Calculated properties

In-Ga-Zn oxide (amorphous, 5:1:6 metal atomic ratio), O atom (bonded to 1 In, 1 Ga and 1 Zn; 1.92 Å from the defect) at interstitial H (charge +1; as a hydroxyl; nearest metals Zn at 2.4 Å, Ga at 2.5 Å, In at 2.7 Å, In at 2.7 Å and In at 3.0 Å) by DFT-r2SCAN (remark: such values missed their lab check; a learned potential made the glass; includes a lasting rearrangement of the glass; the sign means little, as η is near 1) => quadrupole coupling C_Q of ¹⁷O 3.41 MHz, field-gradient asymmetry η 0.93
planar-constrained hexagonal h-GaN with 4.17% of the cations replaced by Zn and 4.17% by Sn, stress-free, Ga<sub>44</sub>Zn<sub>2</sub>Sn<sub>2</sub>N<sub>48</sub> SQS supercell, one configuration by DFT (LDA) (remark: not checked against measurements) => energy relative to the wurtzite phase 459.9 meV per formula unit
Ti(CH<sub>3</sub>)Cl<sub>3</sub>* dissociation to Ti(CH<sub>2</sub>)Cl<sub>3</sub>* + H* on the (110) face of Al-terminated Al<sub>3</sub>Ti carrying 3.6 CH<sub>3</sub>CH(CH<sub>2</sub>)CH<sub>3</sub> per nm², cell cross-section 1.4 nm^2 by harmonic transition-state theory on RPBE//rev-vdW-DF2 (remark: a lower path may have been missed; may be too fast, as any rise to the separated fragments isn't counted; the reactant is unbound in this method, so this means little) => log10 of the forward rate constant in s⁻¹ (200 °C) -11.6, log10 of the forward rate constant in s⁻¹ (300 °C) -7.4, log10 of the forward rate constant in s⁻¹ (400 °C) -4.5
the transition state in the aqueous cleavage of the Zr-O bond of Zr(OH)F2-OZr(OH)3 (a cluster model of ZrO2) by water, 3 further explicit waters, in pure water, hydrolysis; at this point: Zr-O breaks by B3LYP-D4/C-PCM => Zr-O distance (bond to the leaving group) 3.224 Å, magnitude of the imaginary frequency 93 cm-1
otherwise clean GaSb(110) surface, reaction CH3* + H* → CH4(g) (recombinative desorption) at two top atoms that face each other across a trough (Ga-CH3 and Sb-H), periodic surface cell, 1.58 nm² by rev-vdW-DF2//r2SCAN+rVV10 (remark: not checked against measurements) => reaction energy (to the separated products) -0.81 eV, reaction energy (to the adsorbed products, before desorption) -0.95 eV, desorption energy of the gaseous product 0.14 eV
tungsten carbide in P-6m2, randomly distributed substitutional F on C sites, 11.8 defects per 100 lattice sites, i.e. 24% of the C sublattice by DFT-PBEsol (remark: many defects may have changed form on relaxing) => root-mean-square displacement of the atoms from their lattice sites 0.30 Å, largest principal strain against the perfect crystal at equal volume (in any cell, uncertain by up to 2 points) 2.6 %
amorphous InGaZnO4, In atom (neighbours O at 2.06, 2.18, 2.20, 2.21, 2.27 and 2.32 Å; nearest metal Ga at 3.08 Å; 6.27 Å from the defect) at an O vacancy holding one H (charge 0; as H on metal; the missing O was bonded to 3 In and 1 Zn; nearest metals Zn at 1.8 Å, In at 2.2 Å, In at 2.4 Å, In at 2.4 Å and Ga at 3.7 Å) by HSE06 on r2SCAN geometries (remark: a learned potential made the glass; it may ionize in a larger cell; this form is never the stable one in HSE06) => net s spin on the atom (in its PAW sphere) 0.004 electrons, net p spin on the atom (in its PAW sphere) 0.002 electrons, net d spin on the atom (in its PAW sphere) 0.001 electrons
zirconium-doped Ga<sub>2</sub>O<sub>3</sub> in the α (R-3c) phase (Zr on 3.12% of Ga sites, 1.3×10²¹ Zr atoms per cm³), periodic neutral impurities, r2SCAN lattice of the undoped host, spin-orbit coupling neglected by LAK on r2SCAN geometries (remark: the same calculation in HSE06 missed its lab check) => Fermi level above the valence band edge 5.168 eV, optical effective mass of the electrons 0.468 m_e, unscreened plasma energy 1.95 eV
niobium diboride in P6/mmm, lanthanum diffusion by exchange with a vacancy, replacing niobium, with a niobium-site vacancy as its partner by RPBE on r2SCAN geometries (remark: not checked against measurements; activation energies built on it missed their lab check) => migration barrier (within the (001) plane) 5.56 eV, upper bound on the migration barrier (in all three dimensions) 8.91 eV, top of the highest hop in which the guest moves (above the lowest guest-vacancy pair) 3.59 eV
WF<sub>6</sub> adsorbed on zb-ZnS(110) with one H<sub>2</sub>S per top-layer Zn, 1/3 dissociated into SH and H, molecularly adsorbed at 0.82 per nm² by RPBE-D3//r2SCAN+rVV10 (remark: not checked against measurements) => adsorption energy (negative if bound) -0.33 eV
dissociation of adsorbed CH into adsorbed C and H atoms on the Si/Ti-terminated Ti<sub>5</sub>Si<sub>3</sub>(0001) surface by rev-vdW-DF2 (remark: this method missed its lab check; the program warned about an electronic state) => activation barrier from the adsorbed reactant 0.83 eV
4H-silicon carbide, sulfur replacing carbon neighboring vanadium replacing silicon, 4H polytype, charge +3, C3v symmetry, atom: the defect's S, with 3 Si and 1 V as neighbours by PBEsol at r2SCAN's lattice => single-atom (Einstein) wavenumber (stiffest axis, with all other atoms held) 387 cm-1
SnS-type monolayer of Pb<sub>2</sub>STe (Pb and S above, Pb and Te below), second-lowest form kept from a search in a 2×2 cell, on the polar form's lattice, space group Cmm2 by r2SCAN+rVV10 (remark: not checked against measurements; only roughly relaxed, and may have returned to the polar or another known form) => energy relative to the polar form -2.00 meV per 4-atom cell, magnitude of the electrostatic potential step across it 0.23 V, thickness between its outer atomic planes 2.99 Å
polar orthorhombic HfO<sub>2</sub> with Sn substituting for 6.25% of the cations, (111)-oriented film at 0% epitaxial strain, biaxial, one Hf<sub>30</sub>Sn<sub>2</sub>O<sub>64</sub> special quasirandom structure, uniform switching through the t-phase by DFT-r2SCAN (remark: not checked against measurements) => switching barrier 79.0 meV per formula unit, energy of the reversed state relative to the start, with the dopants left in place 0.7 meV per formula unit, spontaneous polarization (half the charge switched along c) 50.2 μC/cm²
Si(111):H (1 H per top Si), etch step (*Si)3SiCl + HF(g) → (*Si)2SiClF + *SiH (HF breaking the Si-Si back bond), supercell cross-section 1.15 nm² by r2SCAN+rVV10 (remark: not checked against measurements) => adsorption energy before reaction (negative if bound) -0.23 eV
V_O + NH complex near the a-HfO<sub>2</sub>/a-In<sub>2</sub>O<sub>3</sub> interface, in the amorphous HfO<sub>2</sub>, 5.4 Å away from interface 1 by DFT-HSE06 (remark: one site in one model; one charge is only metastable; the passivant doesn't stay bonded at the defect; includes a wider rearrangement of the stack; an unsure charge correction; its depth differs with its charge; this method missed its lab check) => transition level above valence band of amorphous In2O3 (+6/+5) 2.08 eV
α-cristobalite SiO2(101) with 4.9 single silanols per nm², band of the symmetric Si-C stretch of CH3 bonded to Si (mixed with the symmetric Si-O stretch of O bonded to two Si; one mode per cell) at the reacting site before the step O-SiMe3* + SiH(NMe2)3 → O-SiH(NMe2)2* + SiMe3(NMe2) (earlier: SiMe3(NMe2) binds at O-H and loses NMe2 as HNMe2), 1.6 nm² cell by r2SCAN+rVV10 (remark: less sure, as it couples to atoms that were held) => share of the named motion in the band 72 %
a single Hf adatom at a B step (with a triangular microfacet) of Cu(111) by transition-state theory on r2SCAN+rVV10 (remark: this method missed its lab check on barriers; the adatom is metastable, as it's lower once it enters or rearranges the surface) => rate per path of descending the step by a hop (25 °C) 4.2e-09 s⁻¹, rate per path of descending the step by a hop (100 °C) 5.4e-05 s⁻¹, rate per path of descending the step by a hop (250 °C) 2.6 s⁻¹, rate per path of descending the step by a hop (400 °C) 1000 s⁻¹
gaseous GeCl3(NEtMe), name: trichloro(ethylmethylamino)germane by binary-encounter-Bethe (BEB) theory on Hartree-Fock orbitals with an ωB97M-V threshold (remark: this method missed its lab check) => peak total electron-impact ionization cross section 21.4 Å²
amorphous ternary oxide containing gallium and zinc in a mole ratio of 5 to 1, O atom (bonded to 2 Ga and 1 Zn at 1.81 to 1.96 Å), defect-free quenched configuration #5 by LAK on r2SCAN geometries (remark: such values missed their lab check; a learned potential made the glass) => quadrupole coupling C_Q of ¹⁷O 4.49 MHz
o-hafnium oxide in Pca2<sub>1</sub>, nitrogen replacing oxygen (N<sub>O</sub>), 4-fold Hf-coordinated O site, mean distance 2.18 Å, total magnetic moment 0 μB for q = +5 and 1 μB for q = +4, metastable configuration for q = +5 by HISS + one-dimensional multiphonon theory with HSE06 coupling (remark: it has rearranged away from the named sites; one charge is never the lowest (negative U); an unsure charge correction; a lower structure may be missing; the repulsion is overstated; such values missed their lab check badly, and real capture can be far faster) => direct multiphonon capture cross-section at 300 K (hole capture at charge +4) 2.2e-23 cm²
gas-phase dissociative electron attachment e⁻ + S(NEt2)2 → S(NEt2) + NEt2⁻ by B2GP-PLYP-D3(BJ)//ωB97X-D3(BJ) (remark: not checked against measurements) => thermochemical threshold energy at 0 K 1.24 eV
fluorinated α-Al<sub>2</sub>O<sub>3</sub> (0001) surface with an F coverage of 15.3 nm⁻², reaction Al(acnac)2* + F* + Hacnac(g) → Al(acnac)3* + HF(g) (acnac = 4-iminopent-2-en-2-olate) at a top Al atom (originally bonded to 3 O and 3 F), 1.37 nm^2 surface supercell by RPBE//r2SCAN+rVV10 (remark: not checked against measurements; a state may be metastable; crowded by its periodic images) => reaction energy of the ligand's uptake 1.39 eV
nickel monoaluminide in Pm-3m, V_Al–I complex, 8 Ni and 6 Al around the iodine atom by r2SCAN+rVV10 on rescaled r2SCAN geometries (remark: not checked against measurements; the lowest interstitial has a host atom off its site, which may take a high barrier to reach; the small cell strains the interstitial, raising its energy; the lone vacancy reconstructs, with one Ni atom moved from its own site to a site of Al) => binding energy of interstitial I to the vacancy (positive if they attract, without zero-point energy) 7.13 eV, binding energy of interstitial I to the vacancy (positive if they attract, with zero-point energy from r2SCAN) 7.13 eV